Calculated properties

Q: What does PBEsol give for MoZr4N4 [I4/m] (under biaxial strain of -0.75% in the (001) plane)?
A: The volume per atom is 12 Å3/atom.

Q: What does r2SCAN give for Zn2LiSr2Sb3 [P6_3/mmc] (at 0.5 GPa)?
A: The volume per atom is 27 Å3/atom.

Task: estimate the r²SCAN+D3(BJ) result for ScTeCl [Pmmn].
Answer: formation energy -1.9 eV per atom

Q: What does GAM give for Hg3MgS4 [R3m] (under biaxial strain of +3% in the (11-20) plane)?
A: The strain energy E_s is 11.16 meV/atom and the average in-plane stress (σ_xx + σ_yy)/2 (tensile > 0) is 2.288 GPa.

Q: What does r2SCAN give for Cs3PbSb3 [Cm]?
A: The formation energy is -0.5 eV per atom.

Task: estimate the r²SCAN+D3(BJ) result for InAsS [C2/m] (with the lattice vectors of InSbS).
Answer: computed bandgap 0.7 eV

Task: estimate the PBEsol result for scandium(III) selenide [Fddd] (ε = +3% along [001], all other strain components zero).
Answer: hole eff. mass (directional harmonic avg.) 0.315 m_0, strain energy E_s 6.079 meV/atom and stress along the uniaxial loading direction (positive for tension) 2.899 GPa

Q: What does r2SCAN give for Sn2In3AlMn6Zr [P-6m2] (ferromagnetic (0001) sheets with alternating magnetization)?
A: The magnetic moment per atom is 0.0 μB/atom.

Q: What does PET-OMAD-S (machine-learned potential) give for In5GaP4Sb2 [Pm]?
A: The volume per atom is 27 Å3/atom.

Task: estimate the r2SCAN result for Pt7Ag [R-3m].
Answer: volume per atom 16 Å3/atom

Q: What does SevenNet-l3i5 (machine-learned potential) give for Nb3WPt8 [Immm] (remark: without LO-TO splitting)?
A: The highest-frequency Γ mode without LO–TO splitting is 205 cm⁻¹.

Q: What does MACE-MPA-0 (machine-learned potential) give for Co4MnV5 [P4/mmm] (remark: doubtful: it relaxed to a cell whose proportions differ from the given one's by over 8%)?
A: The elastic constant C11 is 199.9 GPa, the elastic constant C12 is 226.2 GPa, the elastic constant C13 is 155.5 GPa, the elastic constant C33 is 244.2 GPa and the elastic constant C44 is 62.93 GPa.